Calculated properties

Compound, Case, Theory, Remark, Ru 3d5/2 XPS peak position on a Fermi-referenced binding-energy scale calibrated with one measured line [eV], XPS chemical shift of Ru 3d5/2 from the substrate component [eV]
clean Ru(0001), "surface Ru atom (bonded to 9 Ru, and to Se of the adsorbate; level with the adsorbate-free surface's top heavy atom) beside reacted H2Se (split into Se (on Ru) and 2 × H (on Ru)), surface coverage 0.99 nm⁻²", RPBE ΔSCF on r²SCAN+rVV10 geometries, "its lab check passed, but had no case like this; other products may be lower", 279.72, -0.28